## Al2Sc4InGaN8 (Cmmm, No. 65)
PBEsol results
crystallographic density Dx: 5.221 g cm⁻³
mean nearest-neighbor separation: 2.107 Å
lattice constant a: 6.179 Å
b lattice parameter: 8.847 Å
c: 6.172 Å
average bond length from In to its 6 closest atoms: 2.304 Å

## SnSiO4 (Cmmm, No. 65), neutral O_i, 24 atoms per supercell, pure elements as reference
LDA results
remark: doubtful: it includes the strain energy of another functional's geometry
formation enthalpy: 1.27 eV

## Zn5S2Te3 (Cm), neutral H interstitial, 30-atom cell, from the pure elements
MACE-MPA-0+D3(BJ) (machine-learned potential) results
formation enthalpy: 1.05 eV

## In2SeS (P3m1, No. 156), freestanding sheet, number of layers: 3
PBE+D3(BJ) results
remark: doubtful
electron affinity: 4.89 eV

## B6P (R-3m), (0001) surface, 7.9 Å film
HSE06 results
calculated band gap: 2.11 eV
expt.: bulk B6P (rhombohedral, R-3m): band gap = 3.4 eV (298 K, indirect)

## (1 1 0) Ba3ZnP2S surface (P4/mmm, No. 123), slab thickness = 13.2 Å
PBE results
surface formation energy: 0.31 J m⁻²

## Ga6PAs2Sb3 (Pm, No. 6), neutral V_Ga (site 5 of 6), 24 atoms per supercell, pure elements as reference
PBEsol results
remark: doubtful
formation enthalpy: 1.62 eV

## TaMoS4, P_S (next to 1 Mo and 2 Ta) in a sheet, 12.5% P substitution
PBE results
remark: doubtful
workfunction: 5.92 eV